Computed values

LiScS2 [P3m1] (under biaxial strain of +1.5% in the (0001) plane, other dimensions fixed) was studied in PBE+D3(BJ), where its strain energy equals 2.516 meV per atom and its average in-plane stress (tensile positive) equals 1.469 GPa.
Li2TaNbO6 [P4/m] was studied in GW (G₀W₀@PBE), where its calculated energy gap equals 3.2 eV.
Within PET-MAD-S 1.6 (machine-learned potential), BaCaAu2Si2 [Pmm2] is found to have an E_f of -0.7 eV/atom.
Cu2MnHfS4 [I-42m] was studied in PBEsol (remark: not the ground state), where its conduction-band effective mass equals 1.60 m₀.
BaMg2P2 [P-3m1] (under biaxial strain of +2.25% in the (0001) plane, other dimensions fixed) was studied in optB88-vdW, where its conduction-band effective mass equals 0.40 m₀.
InGaCdO4 [R3m] was studied in CHGNet 0.3.0 (machine-learned potential), where its atomic volume equals 13 Å³/atom.
LiBiO2 [P4mm] was studied in r2SCAN+D4, where its calculated minimum direct band gap equals 2.166 eV.
AlB3N4 [Pm] (under uniaxial strain of +2% in the [100] direction) was studied in GFN1-xTB (tight binding), where its atomic volume equals 8 Å³/atom.
Within PBEsol, FeCoO2 [P2/m] (-2.25% biaxial strain parallel to (100)) is found to have an atomic volume of 9 Å³/atom.
Within PBE0, lead titanate [Amm2] (fixed PbZrO3 cell) is found to have a calculated energy gap of 4.4 eV.
titanium dioxide [Pca21] (fixed ZrO2 cell) was studied in PBE, where its calculated energy gap equals 2.0 eV. In the lab, unstrained TiO2 (anatase, I41/amd) shows a band gap of 3.18 eV.
CrHfN2 [P4/mmm] was studied in PBE, where its lowest optical phonon frequency at Γ (imaginary shown as negative) equals 152.8 cm⁻¹.
Zn5Se4Te [Imm2] was studied in PBEsol, where its calculated minimum direct band gap equals 0.882 eV.
Within PBEsol, PtNi5 [Cmmm] (spins alternating (100) planes) (remark: doubtful: the run may have ended in a false, metastable or unconverged electronic or spin state) is found to have a DOS within ~0.4 eV of EF of 1.940 states/eV per atom and a largest local magnetic moment (spin contribution) of 0.469 μ_B.
InAl5P6 [Pmm2] was studied in PBE (remark: doubtful), where its conduction-band effective mass equals 0.35 m₀.
Cd2SeTe [C222] (C222 order) was studied in PBE+D3, where its atomic volume equals 32 Å³/atom.
Ba2BiNbO6 [P4/mmm] was studied in MACE-MPA-0 (machine-learned potential) (remark: without LO-TO splitting), where its highest phonon wavenumber at q = 0 (without LO–TO splitting) equals 672 cm⁻¹.
Si2GeSn [P3m1] (+3% biaxial strain parallel to (0001)) was studied in PBE, where its a-axis length equals 4.236 Å, its lattice constant c equals 6.735 Å, its density equals 3.926 g/cm³, its average nearest-neighbor distance ⟨dNN⟩ equals 2.517 Å, its shortest bond length from Ge to its first coordination sphere equals 2.452 Å and its longest Ge–neighbour distance in the first coordination sphere equals 2.553 Å.
Within PBEsol, GeSi3O8 [Immm] is found to have a lowest optical phonon frequency at Γ (imaginary shown as negative) of 201.4 cm⁻¹, an average high-frequency dielectric constant of 3.661 and a direction-averaged n(0) of 1.913.
Ta2CrN3 [P-6m2] (at 4 gigapascals) was studied in LDA (remark: doubtful), where its DOS within ~0.2 eV of EF equals 0.444 states/eV per atom.
AgMn4O8 [R-3m] was studied in PBEsol, where its largest local magnetic moment (spin contribution) equals 2.607 μ_B.
Within PBEsol, CZTSe [I-42m] (+1.6% biaxial strain parallel to (001)) is found to have an out-of-plane strain normal to (001) of -2.083 %.
Within PBE, carbon dioxide [P3221] (remark: doubtful) is found to have a harmonic mean of the directional hole effective masses of 1.772 m₀.
Within PBE+D3(BJ), SbNbS4 [P3m1] is found to have a DOS within ~0.2 eV of EF of 0.614 states/eV per atom.